- orthorhombic Si4 Ta1 Ti1 (Amm2, orthorhombic): PBEsol density of electronic states g(E) within roughly 0.2 eV on either side of the Fermi level 0.429 states/eV per atom
- tetragonal C1 N1 V8 (P4/mmm, tetragonal): LDA density of electronic states g(E) within roughly 0.2 eV on either side of the Fermi level 1.297 states/eV per atom
- orthorhombic La1 Lu1 Te6 (Amm2, orthorhombic), uniaxial [100] strain of +1.2%: PBE+D3(BJ) density of electronic states g(E) within roughly 0.2 eV on either side of the Fermi level 0.251 states/eV per atom, total energy per atom referenced to zero strain 0.506 meV atom⁻¹, σ (uniaxial, tension positive) 0.490 GPa
- monoclinic Ag1 Ga1 Ni1 Pd1 (Cm, monoclinic): PW91 density of electronic states g(E) within roughly 0.2 eV on either side of the Fermi level 0.503 states/eV per atom, avg. Fermi velocity vF 5.189 10⁵ m/s
- orthorhombic Ag1 Al1 Cu1 Pt1 (Pmmm, orthorhombic), P = 9 GPa: PBE density of electronic states g(E) within roughly 0.2 eV on either side of the Fermi level 0.361 states/eV per atom
- orthorhombic Ir1 Rh1 (Pmmm, orthorhombic), uniaxial [001] strain of -1.5%: PBE density of electronic states g(E) within roughly 0.2 eV on either side of the Fermi level 1.156 states/eV per atom, total energy per atom referenced to zero strain 5.126 meV atom⁻¹, σ (uniaxial, tension positive) -7.865 GPa
- Hf1 S2 Sn1 Te2, free-standing 2D crystal, uniaxially strained in-plane by -3%, normal to a shortest lattice vector: PBE density of electronic states g(E) within roughly 0.2 eV on either side of the Fermi level 0.265 states/eV per atom
- orthorhombic Ce1 La1 Zn4 (Imm2, orthorhombic), under biaxial strain of +1.5% in the (001) plane, other dimensions fixed: PBEsol (remark: doubtful) density of electronic states g(E) within roughly 0.2 eV on either side of the Fermi level 1.641 states/eV per atom, spin polarization P close to the Fermi level 38.34 %
- In4NP2Sb (P-4m2): revTPSS (remark: doubtful) density of electronic states g(E) within roughly 0.2 eV on either side of the Fermi level 0.073 states/eV per atom
- orthorhombic Mo1 O6 Re1 (Amm2, orthorhombic): rVV10 density of electronic states g(E) within roughly 0.2 eV on either side of the Fermi level 0.202 states/eV per atom
- monoclinic Nb1 S2 Se2 Sn1 (Cm, monoclinic): PBE+D3(BJ) density of electronic states g(E) within roughly 0.2 eV on either side of the Fermi level 0.478 states/eV per atom
- Sn4PbGe3 (Pm), +1.5% shear strain between [010] and [001]: PBE density of electronic states g(E) within roughly 0.2 eV on either side of the Fermi level 0.105 states/eV per atom
- orthorhombic Ge2 Ni1 Pd1 (Pmn2_1, orthorhombic), uniaxial [010] strain of +2%: PBE density of electronic states g(E) within roughly 0.2 eV on either side of the Fermi level 0.289 states/eV per atom
- cubic In1 Li2 Pb1 (Fm-3m, cubic), biaxial ε∥ = +1%, (001) plane: PBEsol (remark: doubtful: the k-mesh, or the interpolation on it, may be too coarse) density of electronic states g(E) within roughly 0.2 eV on either side of the Fermi level 0.341 states/eV per atom, avg. Fermi velocity vF 11.32 10⁵ m/s
- CuVOTe (P4/nmm), +1% biaxial strain in the (001) plane: MS2 density of electronic states g(E) within roughly 0.2 eV on either side of the Fermi level 0.284 states/eV per atom, spin polarization P close to the Fermi level 66.71 %, largest on-site spin moment 1.985 Bohr magnetons
- tetragonal Cu1 Si2 Zr1 (P4/nmm, tetragonal), under biaxial strain of -3% in the (001) plane, other dimensions fixed: LDA (VWN) density of electronic states g(E) within roughly 0.2 eV on either side of the Fermi level 0.395 states/eV per atom
- hexagonal Ge1 Ni1 Ru1 (P6_3/mmc, hexagonal): rev-vdW-DF2 density of electronic states g(E) within roughly 0.2 eV on either side of the Fermi level 0.821 states/eV per atom
- hexagonal Ni2 Sb1 Ti1 (P6_3/mmc, hexagonal): WC density of electronic states g(E) within roughly 0.2 eV on either side of the Fermi level 0.732 states/eV per atom
- TiMoSe2Te2 (P-6m2), on the lattice of WMoSe2Te2: LDA density of electronic states g(E) within roughly 0.2 eV on either side of the Fermi level 0.503 states/eV per atom
- trigonal Co5 Ni4 Pd1 (P3m1, trigonal), biaxial ε∥ = -0.75%, (0001) plane: PBEsol density of electronic states g(E) within roughly 0.2 eV on either side of the Fermi level 1.027 states/eV per atom, spin polarization P close to the Fermi level -68.20 %, largest on-site spin moment 1.739 Bohr magnetons, total energy per atom referenced to zero strain 1.956 meV atom⁻¹, average of the two in-plane principal stresses (tension taken as positive) -3.531 GPa
- 1T-NbSe2: optB88-vdW density of electronic states g(E) within roughly 0.2 eV on either side of the Fermi level 0.659 states/eV per atom, avg. Fermi velocity vF 4.152 10⁵ m/s
- monoclinic Nb1 W1 (P2_1/m, monoclinic): RPBE density of electronic states g(E) within roughly 0.2 eV on either side of the Fermi level 0.655 states/eV per atom
- trigonal Al3 Co1 Pt4 (P3m1, trigonal): LDA (VWN) density of electronic states g(E) within roughly 0.2 eV on either side of the Fermi level 0.680 states/eV per atom, spin polarization P close to the Fermi level -25.94 %, largest on-site spin moment 0.941 Bohr magnetons
- Cd3Zn5 (Pmm2), at 9 GPa: AM05 density of electronic states g(E) within roughly 0.2 eV on either side of the Fermi level 0.232 states/eV per atom
- PtPdSi2 (Pmn21): PBEsol density of electronic states g(E) within roughly 0.2 eV on either side of the Fermi level 0.226 states/eV per atom
- HfV (Cmmm), on the lattice of TaV: WC density of electronic states g(E) within roughly 0.2 eV on either side of the Fermi level 1.912 states/eV per atom, avg. Fermi velocity vF 3.314 10⁵ m/s, largest on-site spin moment 0.000 Bohr magnetons
- monoclinic ordered Hf0.25Zr0.75C (C2/m, monoclinic), biaxial ε∥ = +1.5%, (010) plane: SCAN (remark: doubtful: the k-mesh, or the interpolation on it, may be too coarse) density of electronic states g(E) within roughly 0.2 eV on either side of the Fermi level 0.132 states/eV per atom
- NbMoCo6 (P-6m2), -1.2% uniaxial strain along [11-20]: PBE density of electronic states g(E) within roughly 0.2 eV on either side of the Fermi level 0.831 states/eV per atom, spin polarization P close to the Fermi level 6.88 %, largest on-site spin moment 0.426 Bohr magnetons, total energy per atom referenced to zero strain 1.896 meV atom⁻¹, σ (uniaxial, tension positive) -4.134 GPa
- Ti2NbVSi4 (Pmmm): PBEsol density of electronic states g(E) within roughly 0.2 eV on either side of the Fermi level 0.552 states/eV per atom
- tetragonal Fe1 Ni1 Pt1 (I4mm, tetragonal), constrained to the FeCoNi lattice: PBEsol density of electronic states g(E) within roughly 0.2 eV on either side of the Fermi level 0.717 states/eV per atom, avg. Fermi velocity vF 2.969 10⁵ m/s, spin polarization P close to the Fermi level -25.66 %, largest on-site spin moment 2.745 Bohr magnetons
- monoclinic Co8 Pd1 Ru1 (P2/m, monoclinic), under biaxial strain of -3% in the (010) plane, other dimensions fixed: rev-vdW-DF2 density of electronic states g(E) within roughly 0.2 eV on either side of the Fermi level 1.340 states/eV per atom, spin polarization P close to the Fermi level -25.08 %, largest on-site spin moment 1.559 Bohr magnetons
- rhombohedral S4 Ta1 W1 (R3m, rhombohedral): vdW-DF density of electronic states g(E) within roughly 0.2 eV on either side of the Fermi level 0.385 states/eV per atom